vdW-DF3-opt2 predicts that LuSe₂S (space group Cmcm) has a ρ of 7.19 g/cm³, an energy relative to competing phases of -16 meV/atom and a DOS(EF) of 0.15 per eV per atom.

r2SCAN, of the electrons alone, at long wavelengths gives LaRhSe (space group F-43m) a Δn of 0.000 and a n of 3.745.

r2SCAN+rVV10 gives GeBrCl (space group Pnma) a ρ of 3.54 g/cm³, an energy relative to competing phases of 52 meV/atom and a cohesive energy of the solid of 3.00 eV/atom.

r²SCAN predicts that CaLa₃Bi₃Te (space group Pm-3m) (spin polarization neglected) has an average volume per atom of 36.0 Å³/atom.

r2SCAN+rVV10, averaged at 300 K gives CrSnO₂F (space group P4mm) a mean hole effective mass mh* of 1.19 m₀.

r2SCAN+U gives Ac₂CoGaO₆ (space group Fm-3m) (temperature: 300) a LTC in the direction of easiest heat flow at 300 K from the phonon Boltzmann equation at the r2SCAN level of 4.37 W/m·K, a r2SCAN BTE phonon thermal conductivity κph in the direction of poorest heat conduction at 300 K of 4.37 W/m·K, a κph anisotropy ratio (max/min, 300 K, r2SCAN-BTE) of 1.00, an isotropic average of the lattice thermal conductivity tensor at 300 K without isotopic disorder (phonon Boltzmann equation, r2SCAN meta-GGA) of 4.37 W/m·K, a r2SCAN average phonon linewidth-to-frequency ratio at 300 K of 3.5 % and a thermal-conductivity-weighted median phonon mean free path at 300 K from r2SCAN BTE calculations of 3.4 nm.

r²SCAN predicts that Re₂H (space group P-3m1) has an E_form of 0.02 eV/atom.

r²SCAN gives Zr₃Ni₁₆Ru₄P₆ (space group R3m) a ρ of 8.41 g/cm³, a cohesive energy of the solid of 5.33 eV/atom and a DOS(EF) of 0.423 per eV per atom.

r²SCAN gives Ag₂ZnI₄ (silver tetraiodozincate) (space group Pmn2₁) an E_form of -0.48 eV/atom.

r²SCAN predicts that BaPb₂F₆ (space group Immm) has a net magnetic moment μ of 0.00 Bohr magnetons per atom.

r2SCAN+rVV10 predicts that KGeAs (space group P3m1) has a net magnetic moment μ of 0.00 Bohr magnetons per atom.

r²SCAN gives ScTiN2 (space group Fd-3m) a plasma energy (minimum over polarisation directions) of 5.04 eV, a fraction of incident solar radiation absorbed by a flat surface of 44 %, a daylight transmittance at a film thickness of 200 nm of 1 % and a principal plasma energy ratio ħω_p,mid/ħω_p,max of 1.

r²SCAN predicts that NbOF2 (space group C2) has a ρ of 4.54 g/cm³, an energy relative to competing phases of 154 meV/atom and a cohesive energy of the solid of 5.74 eV/atom.

r2SCAN+rVV10 gives RbIBr₂ (rubidium dibromoiodide) (space group C2/m) an E_form of -1.04 eV/atom.

DD-r2SCANH with spin-orbit coupling gives K₂AgAs (space group Cmcm) a calculated Eg of 2.22 eV.

r2SCAN+rVV10 gives Pt2Si (space group I4/mmm) an E_form of -0.75 eV/atom. In experiments on it, the formation enthalpy is -213 kJ/mol (298 K).